Within r2SCAN+U, CoSrF₄ (Ama2) is found to have a field gradient Vzz (Sr) of 8.65 ×10²¹ V/m², a field gradient's asymmetry (Sr) of 0.60, a quadrupole coupling size (Sr) of 63.8 MHz, a highest NQR line (Sr) of 10.3 MHz, a field gradient Vzz (Co) of 10.2 ×10²¹ V/m² and a field gradient's asymmetry (Co) of 0.15.

LaAg2Ga2 (P4/nmm) was studied in DFT (r2SCAN), where its field gradient Vzz (La) equals 5.07 ×10²¹ V/m², its field gradient's asymmetry (La) equals 0.00, its quadrupole coupling size (La) equals 25.3 MHz and its highest NQR line (La) equals 5.42 MHz.

Cs₂ZrI₆O₁₈ (R-3) was studied in DFT (r2SCAN), where its field gradient Vzz (Cs) equals 4.76 ×10²¹ V/m², its field gradient's asymmetry (Cs) equals 0.00, its quadrupole coupling size (Cs) equals 0.395 MHz, its highest NQR line (Cs) equals 0.085 MHz, its field gradient Vzz (Zr) equals 0.34 ×10²¹ V/m² and its field gradient's asymmetry (Zr) equals 0.00.

Bi₂Se₂S (R-3m) was studied in r2SCAN+rVV10, where its field gradient Vzz (Bi) equals 0.55 ×10²¹ V/m², its field gradient's asymmetry (Bi) equals 0.00, its quadrupole coupling size (Bi) equals 5.66 MHz, its highest NQR line (Bi) equals 0.943 MHz, its field gradient Vzz (Se) equals -2.19 ×10²¹ V/m² and its field gradient's asymmetry (Se) equals 0.00.

C₁₀H₁₈P₂Pb (C2/c) was studied in r2SCAN+rVV10, where its field gradient Vzz (Pb) equals 13.5 ×10²¹ V/m², its field gradient's asymmetry (Pb) equals 0.18, its field gradient Vzz (P) equals -8.42 ×10²¹ V/m² and its field gradient's asymmetry (P) equals 0.39.

Within r2SCAN+rVV10, SnCs₂Se₃ (C2/m) is found to have a field gradient Vzz (Sn) of -12.9 ×10²¹ V/m² and a field gradient's asymmetry (Sn) of 0.81.

Within DFT (r2SCAN), Nb₂La₂O₅S₂ (I4/mmm) is found to have a field gradient Vzz (La) of 3.53 ×10²¹ V/m², a field gradient's asymmetry (La) of 0.00, a quadrupole coupling size (La) of 17.6 MHz, a highest NQR line (La) of 3.77 MHz, a field gradient Vzz (Nb) of 3.87 ×10²¹ V/m² and a field gradient's asymmetry (Nb) of 0.00.

Within DFT (r2SCAN), In14SnBi (P4/mmm) is found to have a field gradient Vzz (Sn) of 3.54 ×10²¹ V/m², a field gradient's asymmetry (Sn) of 0.00, a field gradient Vzz (Bi) of 8.10 ×10²¹ V/m², a field gradient's asymmetry (Bi) of 0.00, a quadrupole coupling size (Bi) of 82.7 MHz and a highest NQR line (Bi) of 13.8 MHz.